{"compound": "alpha-cristobalite SiO2 (101) surface carrying 4.9 × 10¹⁴ single silanols/cm²", "system": "band of the Si-O stretch of OH bonded to In and Si (mixed with the motion of the slab's own bonds; one mode per cell) at the reacting site before the step In-O-H* + HfCl4 → In-O-HfCl3* + HCl (earlier: InMe3 binds at O-H and loses Me as CH4, then H2O replaces the grafted group's Me with OH, releasing CH4 (twice)), A_cell = 1.6 nm²", "method": "r²SCAN+rVV10", "remark": "such values missed their lab check in r2SCAN+rVV10", "wave number (harmonic) [cm^-1]": 819}